formula, space group, functional, remark, highest mode slope [cm-1/GPa], highest mode Gruneisen parameter, least Gruneisen parameter of modes from 50 cm-1, bulk modulus [GPa]
Ti7VN8, Fm-3m, r²SCAN, -, 3.1, 1.47, 1.07, 288
F6 Mo1 V1, R-3, r2SCAN+U, -, -0.7, -0.03, -0.15, 27
Ba1 Mn1 O8 Se2, R-3, r2SCAN+U, -, 3.4, 0.19, 0.14, 50
I1 In1 Te1, P21/c, r2SCAN+rVV10, -, 3.9, 0.27, 0.03, 13
Ba1 O5 Pd1 Y2, P4/mbm, r²SCAN, -, 5.9, 1.21, 0.72, 146
Ti2ZnC MAX phase, -, r²SCAN, -, 3.8, 0.79, 0.79, 131
As1 Cr1 Fe1 O3 Sr2, P4/nmm, r²SCAN, "In frozen waves, with the same functional and other k-points, the mode nearest to the one at 133 cm⁻¹ lies at 148, so that frequency is doubtful; In frozen waves, with the same functional and other k-points, the mode nearest to the one at 262 cm⁻¹ lies at 252, so that frequency is doubtful", 3.4, 0.48, 0.35, 94
Ag6 Ge1 O8 S1, I41/amd, r²SCAN, -, 5.0, 0.37, 0.1, 80
Ca1 Co4 Cu3 O12, Im-3, r2SCAN+U, -, 4.4, 1.35, 0.38, 213
Cu2 O4 Zn1, Fd-3m, r²SCAN, -, 5.2, 1.47, 0.01, 185
ZnInAsTe, R3m, r2SCAN+rVV10, -, 5.8, 1.39, 0.8, 56
BaSr2GaO4F, I4/mcm, r²SCAN, -, 5.8, 0.84, 0.1, 96